Simulation summary

With r2SCAN+rVV10//rev-vdW-DF2, we obtain for the reaction Ni(dmap)2* → Ni(dmap)* + dmap* on Ni/Si-terminated NiSi(010) (axes b < a < c) (dmap: 1-dimethylamino-2-propoxide) (remark: the same calculation in rev-vdW-DF2 missed its lab check; the top lies below the separated reactants or products) an activation barrier from the adsorbed reactant of -0.08 eV and an energy of the transition state relative to the gas-phase reactant of -4.08 eV.